Calculated properties

| crystal | system | theory | remark | result |
|---|---|---|---|---|
| W-for-Ru substitution in amorphous Ru$_{80}$P$_{20}$ | site-averaged | PBEsol on r2SCAN geometries | not checked against measurements; a learned potential made the glass; sites were chosen for an easy hop of the host's atom | impurity–vacancy binding energy with a neighboring V_Ru (positive values mean attraction) 0.03 eV; E$_{m}$ into a neighbouring V_Ru 0.72 eV |
| Y-for-Ru substitution in amorphous Ru$_{50}$Ta$_{50}$ | site-averaged | RPBE on r2SCAN geometries | not checked against measurements; a learned potential made the glass; only 2 sites gave a value; sites were chosen for an easy hop of the host's atom | impurity–vacancy binding energy with a neighboring V_Ru (positive values mean attraction) 0.96 eV |
| Al on Ru's site in amorphous Ru72B28 | mean over sites | r2SCAN | not checked against measurements; a learned potential made the glass; some hops differ from the host atom's; sites were chosen for an easy hop of the host's atom | impurity–vacancy binding energy with a neighboring V_Ru (positive values mean attraction) 0.07 eV |
| Mg on Ru's site in amorphous Ru50Ta50 | mean over sites | PBEsol on r2SCAN geometries | not checked against measurements; a learned potential made the glass; only 1 site gave a value; sites were chosen for an easy hop of the host's atom | impurity–vacancy binding energy with a neighboring V_Ru (positive values mean attraction) 0.08 eV; E$_{m}$ into a neighbouring V_Ru 0.48 eV |
| Si-for-Ru substitution in amorphous Ru$_{37}$Ta$_{37}$N$_{26}$ | site-averaged | PBEsol on r2SCAN geometries | not checked against measurements; a learned potential made the glass; only 1 site gave a value; sites were chosen for an easy hop of the host's atom | impurity–vacancy binding energy with a neighboring V_Ru (positive values mean attraction) 0.56 eV; ΔQ relative to Ru self-diffusion (ΔE$_{m}$ − E$_{b}$, vacancy mechanism, E$_{b}$ > 0 for attraction) -0.69 eV |
| Al-for-Ru substitution in amorphous Ru$_{50}$Zr$_{50}$ | site-averaged | RPBE on r2SCAN geometries | not checked against measurements; a learned potential made the glass; some hops differ from the host atom's; sites were chosen for an easy hop of the host's atom | impurity–vacancy binding energy with a neighboring V_Ru (positive values mean attraction) -0.21 eV |
| Rh-for-Ru substitution in amorphous Ru$_{72}$B$_{28}$ | site-averaged | RPBE on r2SCAN geometries | not checked against measurements; a learned potential made the glass; sites were chosen for an easy hop of the host's atom | impurity–vacancy binding energy with a neighboring V_Ru (positive values mean attraction) 0.10 eV; E$_{m}$ into a neighbouring V_Ru 0.52 eV |
| Mo-for-Ru substitution in amorphous Ru$_{37}$Ta$_{37}$N$_{26}$ | site-averaged | RPBE on r2SCAN geometries | not checked against measurements; a learned potential made the glass; only 2 sites gave a value; sites were chosen for an easy hop of the host's atom | impurity–vacancy binding energy with a neighboring V_Ru (positive values mean attraction) 0.12 eV; E$_{m}$ into a neighbouring V_Ru 0.97 eV; ΔQ relative to Ru self-diffusion (ΔE$_{m}$ − E$_{b}$, vacancy mechanism, E$_{b}$ > 0 for attraction) -0.51 eV |